[PBE+D3(BJ)] InSbTe3 (Cm), at 1 GPa: atomic volume = 29.8 Å³/atom